crystal; symmetry; theory; remark; result
Fr3CrF5; P4/mbm; r2SCAN+U; the magnetic order is undecided; magnetic moment 0.44 μB per atom
cesium tin iodide (CsSnI3); Pnma; HSE06; -; calculated band gap 1.13 eV
Pr4Sr3O9; R3; r2SCAN; -; formation energy -3.25 eV per atom
ReWTa; Cmmm; r2SCAN; -; calculated band gap 0.00 eV
NaPrFe2O5; P212121; r2SCAN; 4f moments left out; magnetic moment 0.00 μB per atom
VCsTeO6; Imma; r2SCAN; -; calculated band gap 1.94 eV
RhSbO4; Cmmm; r2SCAN; -; formation energy -1.27 eV per atom
Bi4Al3I13; Cm; r2SCAN+D4; -; density 4.92 g/cm³
Hf3CuAu2In3; P-4m2; r2SCAN; -; formation energy -0.41 eV per atom
MoDyO4Cl; C2/m; HSE06; 4f levels left out; calculated least direct gap 4.22 eV
VTlBr3; P63/mmc; r2SCAN+U+rVV10; -; "largest atomic moment 2.52 μB; magnetisation 0.00 T; lead of parallel spins over the best other order -99 meV per magnetic atom"
Co2F5; C2/c; r2SCAN+U; -; calculated band gap 1.47 eV
Co2ErB2; P-1; PBE; -; formation energy -0.55 eV per atom
Mg2ScCl7; C2/m; r2SCAN+rVV10; -; "density 2.42 g/cm³; energy above competing phases 17 meV/atom; cohesive energy 4.03 eV/atom"
SnK2GeF6; Pm; rev-vdW-DF2; -; "density 3.30 g/cm³; energy above competing phases 14 meV/atom"
lanthanum sulfide (La2S3); Cmcm; r2SCAN+rVV10; -; magnetic moment 0.00 μB per atom